Relaxed structures from a DFT study of La on Al's site in Al2O3 (R-3c)

They can include metastable forms and reference structures, such as a clean host or a free molecule. Learned potentials proposed many of the starting structures, and made any amorphous part.

A periodic cell (Al75LaO114, charge +1, net moment 1 μB), relaxed in DD-r2SCAN (32.2% exact exchange):
190
Lattice="4.7188 10.8976 -4.2966 7.0782 -9.5354 -4.2966 -11.797 -1.3622 -4.2966" pbc="T T T"
O -0.726 -1.478 -11.807
O 1.633 0.115 -11.83
O -0.895 1.368 -11.84
Al -0.005 -0.001 -10.978
Al 0.015 -2.723 -10.493
Al -2.345 1.373 -10.513
Al 2.356 1.36 -10.486
O -1.625 -5.332 -9.666
O -3.797 -4.074 -9.66
O 0.917 -4.092 -9.66
O -1.627 -2.831 -9.667
O 3.078 -2.83 -9.676
O -3.976 -1.24 -9.689
O 0.728 -1.248 -9.67
O 5.433 -1.248 -9.68
O -1.439 0.006 -9.681
O 3.271 -0.002 -9.68
O -3.977 1.281 -9.684
O 0.724 1.251 -9.677
O 5.432 1.254 -9.676
O -1.628 2.839 -9.676
O 3.081 2.832 -9.682
O -3.794 4.086 -9.662
O 0.916 4.073 -9.673
O -1.638 5.34 -9.661
Al -4.73 -5.42 -8.816
Al 0.005 -5.445 -8.822
Al -2.342 -1.355 -8.842
Al 2.361 -1.361 -8.831
Al 7.068 -1.357 -8.844
Al -4.705 2.749 -8.83
Al 0.003 2.717 -8.826
Al 4.714 2.727 -8.84
Al -2.367 6.786 -8.811
Al -2.358 -4.09 -8.359
Al 2.352 -4.083 -8.351
Al 0.013 0.002 -8.35
Al 4.706 0.006 -8.355
Al 9.441 0.007 -8.357
Al -4.649 0.074 -8.426
Al -2.341 4.087 -8.352
Al 2.357 4.073 -8.351
Al -4.728 -8.138 -8.344
Al -4.758 8.152 -8.329
O -5.494 -1.397 -7.655
O -3.094 8.08 -7.553
O -0.924 -9.539 -7.536
O -3.083 -8.282 -7.542
O -5.451 -6.687 -7.503
O -0.733 -6.721 -7.546
O 1.441 -5.454 -7.521
O -3.278 -5.439 -7.509
O -5.451 -4.184 -7.51
O -0.726 -4.208 -7.524
O 3.972 -4.186 -7.51
O -3.089 -2.614 -7.523
O 1.632 -2.619 -7.524
O 6.359 -2.605 -7.528
O -0.917 -1.367 -7.529
O 3.813 -1.382 -7.544
O 8.523 -1.333 -7.518
O -7.174 -0.222 -7.463
O -3.069 -0.102 -7.535
O 1.646 -0.116 -7.521
O 6.351 -0.108 -7.532
O -5.357 1.506 -7.513
O -0.733 1.473 -7.54
O 3.994 1.482 -7.529
O 8.723 1.483 -7.527
O -3.244 2.742 -7.511
O 1.442 2.717 -7.521
O 6.169 2.727 -7.538
O -5.436 3.977 -7.51
O -0.72 3.978 -7.524
O 4.009 3.991 -7.548
O 8.724 3.981 -7.524
O -7.784 5.551 -7.513
O -3.086 5.561 -7.519
O 1.635 5.552 -7.525
O -5.633 6.799 -7.499
O -0.93 6.809 -7.52
Al -7.081 -6.812 -6.677
Al -2.36 -6.808 -6.682
Al 2.361 -6.806 -6.677
Al -0.004 -2.735 -6.689
Al 4.723 -2.726 -6.696
Al 9.456 -2.671 -6.688
Al -2.345 1.362 -6.687
Al 7.082 1.368 -6.724
Al -0.005 5.448 -6.686
Al 4.715 5.45 -6.694
Al -4.717 5.45 -6.673
Al -2.361 9.532 -6.676
Al -4.664 -2.794 -6.626
Al -6.926 1.434 -6.617
Al 2.359 1.364 -6.621
Al 2.351 -9.524 -6.193
Al -4.722 -5.476 -6.196
Al -0.001 -5.454 -6.205
Al 4.686 -5.42 -6.204
Al -2.361 -1.369 -6.22
Al 2.359 -1.373 -6.225
Al 7.106 -1.365 -6.234
Al -4.654 2.75 -6.201
Al 0.001 2.716 -6.211
Al 4.721 2.743 -6.238
Al -9.483 2.811 -6.215
Al -2.364 6.809 -6.197
Al 2.352 6.816 -6.213
Al 7.069 6.761 -6.208
Al -7.073 -1.413 -6.062
O -8.758 -1.428 -5.452
O -8.54 1.306 -5.497
O 3.086 -8.058 -5.366
O 0.912 -6.816 -5.384
O 5.623 -6.798 -5.367
O -1.639 -5.57 -5.383
O 3.072 -5.557 -5.367
O -8.719 -3.99 -5.368
O -4.001 -3.999 -5.359
O 0.713 -3.991 -5.374
O 5.431 -3.972 -5.358
O -6.148 -2.743 -5.368
O -1.465 -2.745 -5.391
O 3.27 -2.723 -5.358
O -4.003 -1.486 -5.376
O 0.702 -1.506 -5.397
O 5.478 -1.508 -5.394
O -1.664 0.103 -5.385
O 3.174 0.062 -5.446
O 0.855 1.316 -5.42
O -3.795 1.366 -5.363
O 5.671 1.375 -5.416
O -6.322 2.614 -5.355
O -1.634 2.619 -5.363
O 3.091 2.7 -5.435
O -3.985 4.21 -5.363
O 0.704 4.227 -5.396
O 5.453 4.196 -5.369
O -1.454 5.459 -5.37
O 3.285 5.471 -5.381
O 0.712 6.716 -5.388
O 5.444 6.687 -5.364
O 3.067 8.277 -5.359
O 0.902 9.542 -5.374
O 7.78 -5.531 -5.319
O -6.322 0.1 -5.29
Al 4.798 -0.048 -4.671
Al -0.048 -0.046 -4.583
Al 2.338 4.156 -4.592
Al 4.716 -8.17 -4.533
Al -2.357 -4.106 -4.535
Al 2.343 -4.096 -4.535
Al -9.46 0.013 -4.499
Al -4.681 -0.002 -4.506
Al -2.355 4.1 -4.528
Al 4.698 8.142 -4.516
Al 2.362 -6.816 -4.063
Al -0.027 -2.734 -4.063
Al 4.702 -2.735 -4.055
Al -2.353 1.372 -4.059
Al 4.726 5.433 -4.064
Al 0.004 5.468 -4.059
Al -4.72 -2.734 -4.025
Al -7.047 1.346 -4.018
La 2.443 1.356 -3.509
O 1.666 5.466 -3.251
O 1.639 -5.367 -3.218
O -0.925 -4.095 -3.229
O 3.8 -4.09 -3.212
O -3.104 -2.854 -3.219
O 1.615 -2.916 -3.217
O -5.44 -1.259 -3.214
O -0.847 -1.305 -3.247
O 3.996 -1.226 -3.213
O 1.242 -0.372 -3.206
O -3.28 0.007 -3.22
O -0.702 1.246 -3.23
O -5.43 1.254 -3.199
O -3.083 2.838 -3.215
O 1.416 3.194 -3.212
O 3.81 4.03 -3.234
O -0.968 4.137 -3.21
Al 2.333 -1.507 -2.358
Al -2.412 -1.381 -2.386
Al -0.104 2.781 -2.36
Al -0.057 -0.082 -1.914
O 0.763 1.46 -1.176
O -1.653 -0.113 -1.069
O 0.899 -1.405 -1.023

A periodic cell (Al75LaO114), relaxed in DD-r2SCAN (32.2% exact exchange):
190
Lattice="4.7188 10.8976 -4.2966 7.0782 -9.5354 -4.2966 -11.797 -1.3622 -4.2966" pbc="T T T"
O -0.728 -1.475 -11.809
O 1.637 0.114 -11.837
O -0.897 1.365 -11.84
Al -0.002 0 -10.98
Al 0.017 -2.72 -10.496
Al -2.355 1.364 -10.502
Al 2.358 1.362 -10.497
O -1.63 -5.322 -9.662
O -3.801 -4.071 -9.655
O 0.915 -4.09 -9.661
O -1.623 -2.828 -9.671
O 3.077 -2.831 -9.676
O -3.973 -1.25 -9.684
O 0.731 -1.247 -9.674
O 5.432 -1.245 -9.679
O -1.437 0.002 -9.679
O 3.27 0.002 -9.681
O -3.979 1.256 -9.668
O 0.724 1.251 -9.681
O 5.43 1.257 -9.674
O -1.632 2.835 -9.676
O 3.079 2.832 -9.681
O -3.801 4.075 -9.662
O 0.912 4.075 -9.674
O -1.642 5.337 -9.661
Al -4.735 -5.42 -8.812
Al 0.004 -5.447 -8.824
Al -2.346 -1.358 -8.836
Al 2.363 -1.359 -8.83
Al 7.065 -1.352 -8.836
Al -4.706 2.716 -8.827
Al 0 2.717 -8.83
Al 4.711 2.726 -8.83
Al -2.361 6.804 -8.824
Al -2.352 -4.093 -8.356
Al 2.349 -4.081 -8.354
Al -4.699 -0.014 -8.354
Al 0.012 0.003 -8.351
Al 4.708 0.01 -8.351
Al 9.437 0.009 -8.356
Al -2.351 4.09 -8.354
Al 2.354 4.072 -8.351
Al -4.722 -8.144 -8.341
Al -4.745 8.156 -8.341
O -0.92 -9.537 -7.54
O -3.081 -8.288 -7.54
O -5.452 -6.7 -7.501
O -0.73 -6.719 -7.543
O 1.443 -5.455 -7.521
O -3.275 -5.446 -7.512
O -5.452 -4.213 -7.513
O -0.718 -4.21 -7.523
O 3.966 -4.182 -7.511
O -3.049 -2.629 -7.518
O 1.632 -2.618 -7.526
O 6.352 -2.6 -7.525
O -5.513 -1.457 -7.547
O -0.907 -1.363 -7.527
O 3.81 -1.38 -7.548
O 8.517 -1.326 -7.518
O -7.333 -0.1 -7.503
O -3.07 -0.116 -7.525
O 1.646 -0.115 -7.525
O 6.35 -0.104 -7.527
O -5.362 1.5 -7.507
O -0.742 1.474 -7.548
O 3.992 1.483 -7.525
O 8.721 1.484 -7.523
O -3.248 2.74 -7.511
O 1.435 2.716 -7.525
O 6.167 2.723 -7.526
O -5.438 3.976 -7.512
O -0.726 3.98 -7.526
O 4.006 3.99 -7.548
O 8.719 3.977 -7.521
O -7.785 5.559 -7.513
O -3.088 5.563 -7.521
O 1.631 5.552 -7.527
O -5.631 6.802 -7.501
O -0.929 6.811 -7.523
O -3.096 8.076 -7.543
Al -7.081 -6.815 -6.677
Al -2.36 -6.811 -6.684
Al 2.356 -6.809 -6.677
Al -4.67 -2.771 -6.686
Al -0.001 -2.735 -6.688
Al 4.718 -2.717 -6.691
Al 9.451 -2.658 -6.686
Al -6.964 1.426 -6.651
Al -2.355 1.357 -6.691
Al 7.085 1.367 -6.688
Al -4.717 5.448 -6.677
Al 4.71 5.445 -6.691
Al -0.01 5.453 -6.688
Al -2.361 9.534 -6.684
Al 2.358 1.362 -6.61
Al 2.345 -9.522 -6.199
Al -4.726 -5.468 -6.199
Al -0.002 -5.456 -6.205
Al 4.678 -5.416 -6.205
Al -6.969 -1.369 -6.21
Al -2.363 -1.377 -6.217
Al 2.364 -1.364 -6.218
Al 7.09 -1.357 -6.217
Al -4.672 2.741 -6.205
Al -0.006 2.719 -6.218
Al 4.715 2.73 -6.218
Al -9.489 2.823 -6.21
Al -2.366 6.814 -6.205
Al 2.346 6.819 -6.217
Al 7.067 6.76 -6.205
O -8.723 -1.432 -5.475
O -8.557 1.335 -5.475
O 3.082 -8.059 -5.365
O 0.91 -6.817 -5.379
O 5.615 -6.798 -5.367
O -1.641 -5.57 -5.383
O 3.069 -5.56 -5.365
O -8.72 -3.997 -5.367
O -3.999 -3.994 -5.374
O 0.715 -3.995 -5.371
O 5.427 -3.971 -5.362
O -6.156 -2.741 -5.365
O -1.457 -2.748 -5.388
O 3.264 -2.728 -5.363
O -3.986 -1.486 -5.359
O 0.701 -1.511 -5.398
O 5.461 -1.495 -5.385
O -1.668 0.103 -5.385
O 3.168 0.066 -5.441
O 0.831 1.308 -5.441
O -3.795 1.37 -5.362
O 5.674 1.363 -5.398
O -6.338 2.62 -5.367
O -1.637 2.621 -5.363
O 3.075 2.711 -5.441
O -3.991 4.207 -5.365
O 0.698 4.232 -5.398
O 5.446 4.192 -5.363
O -1.46 5.462 -5.371
O 3.28 5.478 -5.385
O 0.706 6.72 -5.388
O 5.441 6.686 -5.362
O 3.063 8.279 -5.359
O 0.898 9.544 -5.374
O 7.77 -5.528 -5.314
O -6.315 0.119 -5.313
Al -0.058 -0.058 -4.587
Al 4.795 -0.021 -4.587
Al 2.337 4.163 -4.587
Al 4.712 -8.17 -4.527
Al -2.364 -4.103 -4.539
Al 2.344 -4.096 -4.531
Al -9.439 -0.001 -4.519
Al -4.688 -0.003 -4.515
Al -2.361 4.102 -4.531
Al 4.699 8.145 -4.515
Al 2.356 -6.822 -4.057
Al -4.729 -2.73 -4.06
Al -0.024 -2.737 -4.058
Al 4.705 -2.726 -4.062
Al -2.356 1.373 -4.062
Al 4.724 5.438 -4.062
Al 0 5.473 -4.058
Al -7.053 1.348 -4.045
La 2.358 1.362 -3.501
O -0.867 -1.31 -3.251
O 1.656 5.49 -3.251
O 1.636 -5.371 -3.214
O -0.927 -4.096 -3.228
O 3.801 -4.092 -3.215
O -3.113 -2.858 -3.221
O 1.619 -2.92 -3.21
O -5.44 -1.255 -3.215
O 3.985 -1.229 -3.232
O 1.218 -0.413 -3.206
O -3.284 0.015 -3.216
O -0.699 1.248 -3.232
O -5.437 1.259 -3.204
O -3.087 2.838 -3.215
O 1.391 3.236 -3.206
O -0.98 4.142 -3.21
O 3.788 4.066 -3.233
Al 2.356 -1.495 -2.354
Al -2.427 -1.384 -2.389
Al -0.115 2.792 -2.354
Al -0.062 -0.094 -1.914
O 0.76 1.457 -1.178
O -1.657 -0.112 -1.069
O 0.9 -1.404 -1.017

A periodic cell (Al75LaO114, charge +2, net moment 2 μB), relaxed in HSEsol:
190
Lattice="4.73 10.9236 -4.3021 7.0951 -9.5581 -4.3021 -11.8251 -1.3654 -4.3021" pbc="T T T"
O -0.894 1.368 -11.858
O -0.729 -1.491 -11.82
O 1.636 0.112 -11.85
Al -0.005 -0.004 -10.993
Al 0.02 -2.724 -10.502
Al -2.352 1.374 -10.522
Al 2.365 1.362 -10.493
O -1.627 -5.334 -9.678
O -3.795 -4.099 -9.688
O 0.917 -4.099 -9.672
O -1.628 -2.839 -9.666
O 3.082 -2.837 -9.688
O -3.988 -1.253 -9.699
O 5.445 -1.254 -9.693
O 0.73 -1.246 -9.682
O -1.441 0.006 -9.693
O 3.282 -0.002 -9.689
O -3.991 1.274 -9.697
O 0.726 1.253 -9.691
O 5.447 1.253 -9.685
O -1.633 2.846 -9.692
O 3.091 2.841 -9.694
O -3.803 4.096 -9.675
O 0.923 4.084 -9.687
O -1.643 5.353 -9.675
Al 7.082 -1.361 -8.861
Al 4.729 2.732 -8.853
Al 0.023 -5.453 -8.821
Al -4.743 -5.43 -8.822
Al -2.349 -1.352 -8.849
Al 2.368 -1.362 -8.841
Al 0.003 2.724 -8.848
Al -4.714 2.751 -8.846
Al -2.372 6.805 -8.828
Al 2.357 -4.085 -8.359
Al 0.011 0.002 -8.36
Al 4.721 0.006 -8.364
Al 9.465 -0.001 -8.369
Al -4.668 0.062 -8.431
Al -2.353 4.098 -8.366
Al 2.367 4.083 -8.365
Al -4.738 -8.153 -8.328
Al -2.364 -4.09 -8.337
Al -4.767 8.164 -8.342
O -3.084 -8.306 -7.552
O -0.736 -6.736 -7.566
O -5.547 -1.382 -7.643
O 4.02 4 -7.552
O -3.102 8.097 -7.562
O -0.925 -9.565 -7.545
O -5.462 -6.695 -7.51
O -3.284 -5.451 -7.519
O 1.445 -5.464 -7.527
O -5.46 -4.191 -7.524
O -0.724 -4.219 -7.529
O 3.982 -4.197 -7.521
O -3.102 -2.614 -7.531
O 1.637 -2.619 -7.533
O 6.367 -2.617 -7.546
O -0.922 -1.368 -7.537
O 3.819 -1.376 -7.545
O 8.549 -1.377 -7.532
O -7.253 -0.193 -7.488
O -3.079 -0.106 -7.544
O 1.649 -0.112 -7.525
O 6.377 -0.118 -7.543
O -5.373 1.506 -7.526
O -0.733 1.478 -7.548
O 4.006 1.486 -7.534
O 8.748 1.478 -7.534
O -3.257 2.748 -7.525
O 1.446 2.724 -7.533
O 6.184 2.732 -7.546
O -5.448 3.983 -7.517
O -0.723 3.985 -7.544
O 8.746 3.985 -7.532
O -7.824 5.55 -7.52
O -3.095 5.577 -7.531
O 1.644 5.569 -7.538
O -5.658 6.809 -7.512
O -0.931 6.828 -7.531
Al -7.1 -6.827 -6.687
Al -2.362 -6.825 -6.686
Al 2.366 -6.824 -6.684
Al -0.002 -2.736 -6.697
Al 4.728 -2.73 -6.703
Al -2.357 1.366 -6.7
Al 7.102 1.368 -6.732
Al -4.729 5.462 -6.683
Al -0.004 5.458 -6.727
Al 4.734 5.47 -6.71
Al -2.364 9.553 -6.686
Al -4.686 -2.787 -6.638
Al 9.493 -2.669 -6.645
Al -6.932 1.436 -6.63
Al 2.365 1.366 -6.645
Al 2.36 -9.548 -6.198
Al -4.733 -5.483 -6.197
Al 0.003 -5.463 -6.203
Al 4.683 -5.425 -6.206
Al -2.368 -1.367 -6.223
Al 2.364 -1.372 -6.226
Al 7.116 -1.373 -6.243
Al -0.011 2.722 -6.236
Al 4.745 2.747 -6.25
Al -4.667 2.756 -6.21
Al -2.378 6.828 -6.213
Al 2.359 6.849 -6.237
Al 7.088 6.785 -6.213
Al -7.083 -1.416 -6.09
Al -9.423 2.766 -6.097
O -8.777 -1.429 -5.47
O -8.552 1.287 -5.495
O 3.094 -8.076 -5.372
O 0.916 -6.832 -5.39
O 5.634 -6.802 -5.358
O -1.641 -5.584 -5.391
O 3.074 -5.57 -5.371
O -8.74 -3.993 -5.373
O -4.01 -4.002 -5.367
O 0.716 -3.992 -5.379
O 5.447 -3.98 -5.367
O -6.162 -2.749 -5.374
O -1.464 -2.745 -5.398
O 3.281 -2.726 -5.365
O -4.013 -1.488 -5.382
O 0.705 -1.504 -5.403
O 5.489 -1.514 -5.401
O -1.666 0.111 -5.39
O 3.163 0.081 -5.428
O 0.864 1.338 -5.413
O -3.803 1.372 -5.371
O 5.683 1.373 -5.421
O -6.343 2.62 -5.36
O -1.643 2.626 -5.374
O 3.098 2.706 -5.44
O -4.005 4.221 -5.369
O 0.702 4.23 -5.419
O 5.46 4.208 -5.371
O -1.471 5.46 -5.39
O 3.302 5.506 -5.398
O 0.714 6.72 -5.393
O 5.458 6.705 -5.367
O 3.077 8.304 -5.371
O 0.912 9.561 -5.376
O 7.817 -5.545 -5.315
O -6.337 0.103 -5.313
Al 4.801 -0.05 -4.672
Al 2.371 4.183 -4.682
Al -0.047 -0.046 -4.595
Al 4.726 -8.192 -4.536
Al -2.359 -4.11 -4.55
Al 2.349 -4.101 -4.539
Al -9.479 -0.009 -4.497
Al -4.691 -0.001 -4.516
Al -2.384 4.096 -4.537
Al 4.71 8.166 -4.528
Al 2.369 -6.832 -4.064
Al -0.021 -2.735 -4.068
Al 4.714 -2.739 -4.058
Al -2.356 1.377 -4.066
Al 4.749 5.449 -4.064
Al -0.077 5.477 -4.122
Al -4.73 -2.736 -4.033
Al -7.054 1.343 -4.013
La 2.408 1.411 -3.534
O -0.834 -1.288 -3.254
O 1.617 5.426 -3.33
O 1.646 -5.374 -3.221
O -0.926 -4.097 -3.237
O 3.808 -4.096 -3.217
O -3.107 -2.856 -3.224
O 1.622 -2.912 -3.22
O -5.449 -1.257 -3.218
O 4.01 -1.222 -3.22
O 1.265 -0.345 -3.224
O -3.282 0.012 -3.223
O -5.438 1.255 -3.204
O -0.682 1.275 -3.237
O -3.088 2.846 -3.217
O 1.437 3.363 -3.193
O -0.974 4.143 -3.218
O 3.806 4.051 -3.222
Al 2.349 -1.497 -2.365
Al -2.41 -1.375 -2.392
Al -0.136 2.804 -2.328
Al -0.05 -0.076 -1.92
O 0.784 1.488 -1.209
O -1.651 -0.108 -1.074
O 0.905 -1.398 -1.032

A periodic cell (Al75LaO114, charge +1, net moment 1 μB), relaxed in HSEsol:
190
Lattice="4.73 10.9236 -4.3021 7.0951 -9.5581 -4.3021 -11.8251 -1.3654 -4.3021" pbc="T T T"
O -0.898 1.37 -11.854
O -0.726 -1.483 -11.823
O 1.64 0.116 -11.848
Al -0.003 -0.001 -10.994
Al 0.015 -2.729 -10.506
Al -2.352 1.374 -10.522
Al 2.363 1.363 -10.501
O -1.63 -5.343 -9.678
O -3.804 -4.086 -9.673
O 0.92 -4.101 -9.672
O -1.632 -2.839 -9.679
O 3.085 -2.838 -9.688
O 5.446 -1.25 -9.692
O -3.989 -1.246 -9.697
O 0.73 -1.249 -9.683
O -1.441 0.005 -9.692
O 3.281 -0.002 -9.692
O -3.99 1.276 -9.692
O 0.725 1.252 -9.69
O 5.445 1.255 -9.688
O -1.633 2.845 -9.687
O 3.088 2.84 -9.695
O -3.802 4.094 -9.673
O 0.92 4.083 -9.685
O -1.642 5.35 -9.673
Al -2.349 -1.358 -8.853
Al 7.086 -1.361 -8.856
Al 4.725 2.732 -8.851
Al 0.004 -5.456 -8.832
Al -4.741 -5.435 -8.829
Al 2.368 -1.364 -8.843
Al -4.716 2.749 -8.842
Al 0.004 2.723 -8.839
Al -2.371 6.803 -8.823
Al -4.737 -8.16 -8.353
Al -2.364 -4.099 -8.368
Al 2.358 -4.092 -8.361
Al 0.013 0.001 -8.359
Al 4.719 0.006 -8.364
Al 9.464 0.006 -8.366
Al -4.671 0.057 -8.421
Al -2.348 4.096 -8.361
Al 2.363 4.083 -8.36
Al -4.765 8.171 -8.34
O -3.087 -8.304 -7.552
O -0.734 -6.735 -7.555
O -5.544 -1.387 -7.627
O 3.821 -1.385 -7.553
O 4.019 3.998 -7.556
O -3.1 8.097 -7.562
O -0.926 -9.562 -7.548
O -5.463 -6.703 -7.513
O -3.288 -5.453 -7.52
O 1.443 -5.466 -7.528
O -5.465 -4.196 -7.521
O -0.727 -4.219 -7.532
O 3.982 -4.198 -7.52
O -3.094 -2.619 -7.533
O 1.637 -2.623 -7.534
O 6.375 -2.611 -7.538
O -0.92 -1.37 -7.538
O 8.543 -1.337 -7.528
O -7.219 -0.192 -7.49
O -3.077 -0.107 -7.542
O 1.652 -0.116 -7.529
O 6.368 -0.111 -7.54
O -5.375 1.509 -7.52
O -0.732 1.477 -7.547
O 4.004 1.486 -7.537
O 8.745 1.487 -7.534
O -3.255 2.747 -7.521
O 1.445 2.722 -7.529
O 6.183 2.732 -7.545
O -5.449 3.984 -7.519
O -0.721 3.985 -7.533
O 8.745 3.988 -7.532
O -7.801 5.566 -7.522
O -3.092 5.575 -7.528
O 1.64 5.567 -7.535
O -5.648 6.815 -7.51
O -0.932 6.825 -7.529
Al -7.097 -6.829 -6.686
Al -2.366 -6.825 -6.692
Al 2.366 -6.823 -6.686
Al -0.004 -2.741 -6.698
Al 4.735 -2.735 -6.707
Al 9.479 -2.679 -6.697
Al -2.352 1.364 -6.696
Al 7.101 1.37 -6.727
Al -4.728 5.463 -6.683
Al -0.005 5.461 -6.696
Al 4.727 5.462 -6.704
Al -2.366 9.554 -6.687
Al -4.682 -2.789 -6.647
Al 2.366 1.366 -6.63
Al -6.951 1.454 -6.623
Al 2.357 -9.547 -6.201
Al -4.733 -5.485 -6.203
Al -0.001 -5.467 -6.21
Al 4.697 -5.435 -6.21
Al -2.368 -1.373 -6.225
Al 2.365 -1.376 -6.231
Al 7.124 -1.369 -6.24
Al 0.001 2.723 -6.217
Al 4.733 2.748 -6.242
Al -9.507 2.817 -6.222
Al -4.666 2.756 -6.207
Al -2.369 6.825 -6.204
Al 2.358 6.833 -6.221
Al 7.087 6.779 -6.214
Al -7.067 -1.419 -6.094
O -8.769 -1.43 -5.472
O -8.56 1.313 -5.507
O 3.092 -8.077 -5.373
O 0.916 -6.833 -5.39
O 5.637 -6.816 -5.372
O -1.644 -5.585 -5.389
O 3.079 -5.573 -5.373
O -8.738 -3.997 -5.374
O -4.01 -4.004 -5.369
O 0.715 -3.998 -5.379
O 5.443 -3.982 -5.366
O -6.161 -2.755 -5.372
O -1.465 -2.751 -5.398
O 3.28 -2.73 -5.365
O -4.013 -1.491 -5.382
O 0.704 -1.51 -5.403
O 5.492 -1.518 -5.401
O -1.669 0.105 -5.391
O 3.18 0.066 -5.448
O 0.862 1.32 -5.42
O -3.803 1.37 -5.37
O 5.685 1.374 -5.42
O -6.337 2.624 -5.357
O -1.638 2.623 -5.369
O 3.097 2.702 -5.437
O -3.996 4.222 -5.369
O 0.706 4.238 -5.403
O 5.465 4.207 -5.375
O -1.455 5.471 -5.376
O 3.296 5.485 -5.389
O 0.714 6.729 -5.394
O 5.457 6.703 -5.371
O 3.075 8.299 -5.366
O 0.906 9.564 -5.38
O 7.798 -5.548 -5.329
O -6.34 0.105 -5.31
Al 4.813 -0.055 -4.676
Al -0.049 -0.046 -4.588
Al 2.345 4.166 -4.6
Al 4.727 -8.19 -4.538
Al -2.363 -4.114 -4.543
Al 2.349 -4.105 -4.542
Al -9.477 0.01 -4.513
Al -4.695 -0.002 -4.516
Al -2.361 4.109 -4.534
Al 4.711 8.164 -4.524
Al 2.367 -6.834 -4.065
Al -0.025 -2.74 -4.067
Al 4.714 -2.743 -4.061
Al -2.36 1.374 -4.062
Al 4.738 5.449 -4.069
Al 0.004 5.479 -4.063
Al -4.731 -2.741 -4.034
Al -7.065 1.35 -4.022
La 2.445 1.359 -3.52
O -0.846 -1.305 -3.251
O 1.671 5.473 -3.255
O 1.644 -5.377 -3.221
O -0.928 -4.104 -3.233
O 3.808 -4.099 -3.216
O -3.11 -2.862 -3.224
O 1.622 -2.919 -3.22
O -5.452 -1.26 -3.22
O 4.007 -1.221 -3.223
O 1.245 -0.367 -3.215
O -3.289 0.008 -3.223
O -0.704 1.246 -3.233
O -5.443 1.256 -3.205
O -3.089 2.845 -3.219
O 1.418 3.196 -3.223
O 3.814 4.046 -3.238
O -0.971 4.145 -3.214
Al 2.345 -1.503 -2.361
Al -2.417 -1.385 -2.39
Al -0.105 2.785 -2.364
Al -0.058 -0.081 -1.915
O 0.766 1.463 -1.181
O -1.658 -0.115 -1.07
O 0.907 -1.404 -1.027
